BiIn2Ag [No. 160]; SevenNet-0 (machine-learned potential); formation energy 0.0 eV/atom